compound, symmetry, case, experiment, functional, remark, result
tetragonal Al1 Mo1, P4/nmm, -, -, WC, -, calculated Eg 0.0 eV
cubic P1 Pd1 Y1, F4̄3m, -, -, PET-MAD-S 1.6+D3(BJ) (machine-learned potential), -, isotropic aggregate VP 5.465 km s⁻¹; polycrystalline shear wave velocity 2.115 km s⁻¹; Debye temperature (elastic) 262.4 K
trigonal Al2 Ba1 Ga2 O8 Sr1, P3̄, +1% biaxial strain in the (0001) plane, -, PBEsol, without LO-TO splitting, highest optical phonon frequency at Γ 895 cm⁻¹
tetragonal N1 Nb2 Ti1, P4/nmm, -, -, PBEsol, -, density of states within about 0.2 eV of the Fermi energy 0.732 states/eV per atom
ReO3-type tungstia, -, +2.25% shear strain between [001] and [110], "unstrained WO3 (P21/c): smallest direct gap 3.5 eV (direct optical gap, photoelectrochemical)", PBEsol, -, "calculated direct gap Eg,dir 1.560 eV"
orthorhombic Ge1 Pt3 Si2, C222, -, -, LDA (VWN), -, density of states within about 0.2 eV of the Fermi energy 0.404 states/eV per atom
rhombohedral Bi2 Ca1 O6 Zr1, R3, -, -, PBEsol, -, elastic constant C33 106.7 GPa; elastic constant C44 35.82 GPa; νH 0.347; isotropic aggregate VP 4.272 km s⁻¹; polycrystalline shear wave velocity 2.065 km s⁻¹; Debye temperature (elastic) 281.6 K
monoclinic Ga1 In1 N4 Sc2, C2/m, -, -, r2SCAN, -, mean atomic volume 11 Å³/atom
NaIn2GaI4, P2/m, -1.5% uniaxial strain along [001], -, r2SCAN, without LO-TO splitting, highest optical phonon frequency at Γ 124 cm⁻¹
D022 TaNi3, I4/mmm, +2.4% biaxial strain in the (100) plane, -, PBEsol, -, lowest zone-center optical phonon frequency (negative if imaginary) 153.9 cm⁻¹
monoclinic C1 N3 Zr4, P2/m, -, -, LDA, -, density of states within about 0.2 eV of the Fermi energy 0.297 states/eV per atom
trigonal Cl2 Sr2 Te1, P3̄m1, -, -, PET-OMat-S (machine-learned potential), -, formation energy -2.3 eV/atom
tetragonal Ba2 O1 Sn1 Sr1, P4/mmm, -, -, PBEsol, -, formation energy -1.5 eV/atom
tetragonal Ba2 F1 O3 Sc1, P4/nmm, -, -, HSE06, -, "calculated direct gap Eg,dir 5.250 eV; harmonic mean of the directional hole effective masses 2.007 m_e; Hill-averaged shear modulus GH 44.11 GPa; E_Hill 113.7 GPa; elastic constant C11 161.3 GPa; elastic constant C12 64.77 GPa"
Mg2CdZnSe4, Cm, +0.8% biaxial strain in the (001) plane, -, PBEsol, -, "lowest zone-center optical phonon frequency (negative if imaginary) 42.93 cm⁻¹; orientationally averaged electronic relative permittivity εr,∞ 5.948; polarization-averaged long-wavelength refractive index 2.439"
trigonal Hf1 Mo1 Zr1, P3m1, -, -, r2SCAN, without LO-TO splitting, highest optical phonon frequency at Γ 178 cm⁻¹
α-quartz SiO2, P3221, +1% uniaxial strain along [0001], -, non-SCC DFTB (tight binding), -, E_strain 0.262 meV/atom; uniaxial normal stress (compression negative) 0.677 GPa
monoclinic Pd1 Pt1 Zn10, C2/m, -, -, HSE06, -, formation energy -0.3 eV/atom
trigonal H6 In1 Na1 Ru1, P312, -, -, MACE-MPA-0 (machine-learned potential), -, lowest zone-center optical phonon frequency (negative if imaginary) 97.44 cm⁻¹
orthorhombic Bi4 Sb1 Y5, Immm, -, -, SCAN, doubtful: it includes the strain energy of another functional's geometry, formation energy -1.1 eV/atom
monoclinic Ba1 Pb1 S2, Pm, on the lattice of BaSnS2, -, r2SCAN, -, calculated Eg 1.7 eV
tetragonal Cu1 Li1 Sc2 Se4, I4̄2m, -, -, PET-OMat-S (machine-learned potential), -, Hill-averaged shear modulus GH 10.20 GPa; E_Hill 28.39 GPa; elastic constant C11 55.22 GPa; elastic constant C12 42.14 GPa; elastic constant C13 38.30 GPa; elastic constant C33 48.51 GPa
tetragonal Pb1 S2 Sr1, P4/mmm, -, -, r2SCAN, -, calculated Eg 1.1 eV
rhombohedral Cd4 S2 Se1 Te1, R3m, +1.5% uniaxial strain along [1-100], -, BEEF-vdW, without LO-TO splitting, highest optical phonon frequency at Γ 267 cm⁻¹
tetragonal Fe1 Rh2 Sc3, P4/mmm, -, -, PBEsol+SOC, -, density of states within about 0.2 eV of the Fermi energy 0.744 states/eV per atom; maximum local spin moment 0.234 μB; largest magnitude of the atomic orbital moment μL 0.024 μB
tetragonal Al3 Zn1, I4/mmm, -, -, HSE06, -, calculated Eg 0.0 eV
trigonal C1 Si6 Sn1, P3m1, -, -, PET-MAD-S 1.6 (machine-learned potential), -, bulk modulus 88 GPa
monoclinic Ca5 F4 N4 Sr3, Cm, -, -, PBEsol, -, bulk modulus 62 GPa
tetragonal Au2 Cu1 La1, I4/mmm, -, -, vdW-DF-C09, -, calculated Eg 0.0 eV
tetragonal Be4 Cd1 Te5, I4̄m2, -, -, r2SCAN, without LO-TO splitting, highest optical phonon frequency at Γ 512 cm⁻¹
SrMgZnAl, F-43m, at 1.5 GPa, -, HSE06, -, density of states within about 0.2 eV of the Fermi energy 0.280 states/eV per atom; avg. Fermi velocity vF 10.19 10⁵ m/s
trigonal In4 P3 Sb1, P3m1, -, -, rMS-RPBEl, -, calculated Eg 0.0 eV